At the PBEsol level, ordered AlSb$_{0.875}$As$_{0.125}$ (space group Fmm2) (remark: doubtful) shows a mean electronic relative permittivity of 11.80 and a long-wavelength refractive index (mean over directions) of 3.435.
At the PET-OMat-S+D3(BJ) (machine-learned potential) level, Ca$_4$MgTe$_5$ (space group R$\bar{3}$m) shows a bulk modulus of 43 GPa.
At the optB88-vdW level, VPt4SSe9 (space group P3m1) shows a density of states within about 0.4 eV of the Fermi level of 0.318 states/eV per atom, a spin polarisation near the Fermi level of 53.46 % and a largest spin moment on one atom of 1.628 μB.
At the PBEsol level, NbIr (space group P4/mmm) (+1% uniaxial strain along [001]) (remark: doubtful: two programs disagree under PBEsol) shows a refractive index at 589 nm of 4.159 and an extinction coefficient at 589 nm of 3.358.
According to PET-MAD-S 1.6 (machine-learned potential), Hf$_2$Rh$_3$ (space group I4/mmm) (remark: without LO-TO splitting) has a highest zone-center phonon of 191 cm-1.
At the r²SCAN level, CaYPd$_4$Si$_2$P$_2$ (space group P4mm) shows a volume of 16.8 Å³/atom.
At the PBEsol level, KNaPo (space group P4/nmm) shows a bulk modulus of 16 GPa.
At the r²SCAN+D3(BJ) level, carbon dioxide (CO$_2$) (space group P4$_2$/mnm) shows a shear modulus (Hill average) of 4.68 GPa, a Young's modulus (Hill average) of 12.02 GPa, an elastic constant C11 of 10.70 GPa, an elastic constant C12 of 7.87 GPa and an elastic constant C13 of 8.26 GPa. When CO2 (solid, Pa-3) is measured, the Young's modulus is 13.12 GPa (80 K).
According to B3LYP, Ag$_2$MnSiS$_4$ (space group I$\bar{4}$2m) (↑↑ spin arrangement) has a computed band gap of 2.63 eV.
According to PET-OMAD-S (machine-learned potential), ordered In$_{0.2}$Ga$_{0.8}$N (space group Cm) (under 1.5 GPa) has a volume of 12.0 Å³/atom.
According to LDA (VWN), ErOH (space group F$\bar{4}$3m) has a magnetic moment of 1.00 μB/atom.
At the PBEsol0 level, ordered Cs$_2$Zn$_{0.5}$Cd$_{0.5}$SbH (space group Pm) (ε_[001] = +0.5%, uniaxial) shows a computed smallest direct gap of 2.530 eV.